Calculated properties

Q: What does r²SCAN+rVV10 give for R-3m Al4C3(0001) on Fd-3m Ge(100)?
A: The shortest distance across is 2.23 Å and the interface dipole is -1.11 eV.

Q: What does r²SCAN+rVV10 give for a film of hexagonal Re(0001) on rhombohedral Bi2Te3(0001)?
A: The shortest distance across is 2.66 Å and the interface dipole is 0.313 eV.

Q: What does r²SCAN+rVV10 give for a film of cubic C(111) on tetragonal FeGa3(111), lattice match 2?
A: The shortest distance across is 1.94 Å.

Q: What does r²SCAN+rVV10 give for P63/mmc NbSe2(0001) on R-3m LaCuO2(11-20)?
A: The shortest distance across is 3.17 Å and the interface dipole is 1.97 eV.